Computed values

Task: estimate the DD-PBE0 on HSE06 geometries result for an interstitial ruthenium atom in Si-I (charge +1, spin 1/2, about D2d symmetry, nucleus: Si with 4 Si at 2.35 to 2.37 Å, 4.51 Å from the atom with the most spin, mean of 8 alike) (remark: the isotropic part lacks core polarization).
Answer: ²⁹Si isotropic hyperfine coupling constant -4.41 MHz and silicon-29 dipolar hyperfine coupling constant (A∥ − A_iso)/2 -0.41 MHz

Task: estimate the r2SCAN on HSE06 geometries result for Al on Si's site next to a vacancy of C in 4H-SiC in P63mc (4H polytype, charge 0, spin 1/2, on the hexagonal site of C and the quasi-cubic site of Si, about Cs symmetry, nucleus: Si with 4 C at 1.88 to 1.89 Å, 6.27 Å from the atom with the most spin, mean of 2 alike) (remark: the isotropic part lacks core polarization).
Answer: ²⁹Si isotropic hyperfine coupling constant -16.8 MHz and silicon-29 dipolar hyperfine coupling constant (A∥ − A_iso)/2 -1.24 MHz

Q: What does HSE06 hybrid DFT give for a silicon–nitrogen divacancy (Vac_Si–Vac_N) in β-Si3N4 (charge 0, spin 1/2, on the N site with 3 Si at a mean 1.73 Å, about Cs symmetry, nucleus: Si with 4 N at 1.73 to 1.74 Å, 4.04 Å from the atom with the most spin, mean of 2 alike) (remark: the isotropic part lacks core polarization)?
A: The ²⁹Si isotropic hyperfine coupling constant is -1.90 MHz and the silicon-29 dipolar hyperfine coupling constant (A∥ − A_iso)/2 is -0.54 MHz.

Task: estimate the HSE06 hybrid DFT result for the vacancy–aluminum complex (Vac_N–Al_Si) in sinoite (Si2N2O) (charge -1, spin 1/2, about C1 symmetry, nucleus: Si with 1 O at 1.65 Å and 2 N at 1.74 to 1.77 Å, 2.99 Å from the atom with the most spin) (remark: the isotropic part lacks core polarization).
Answer: ²⁹Si isotropic hyperfine coupling constant -637 MHz and silicon-29 dipolar hyperfine coupling constant (A∥ − A_iso)/2 -32.2 MHz

Task: estimate the PBEsol on HSE06 geometries result for the fluorine–aluminum complex (F_O–Al_Si) in alpha-quartz SiO2 (charge +1, spin 1/2, about C1 symmetry, nucleus: Si with 4 O at 1.59 to 1.65 Å, 1.65 Å from the atom with the most spin) (remark: HSE06, which gave the structure, may spread the hole too far; the isotropic part lacks core polarization).
Answer: ²⁹Si isotropic hyperfine coupling constant 15.1 MHz and silicon-29 dipolar hyperfine coupling constant (A∥ − A_iso)/2 -0.28 MHz

Task: estimate the HSE06 hybrid DFT result for a silicon–germanium divacancy (Vac_Si–Vac_Ge) in zinc-blende Si0.5Ge0.5 (an ordered alloy, charge -3, spin 1/2, about C1 symmetry, nucleus: Si with 4 Ge at 2.41 to 2.45 Å, 5.57 Å from the atom with the most spin) (remark: sensitive to the k-mesh; rough, as it's sensitive to the k-mesh; the isotropic part lacks core polarization).
Answer: ²⁹Si isotropic hyperfine coupling constant -32.0 MHz and silicon-29 dipolar hyperfine coupling constant (A∥ − A_iso)/2 -4.13 MHz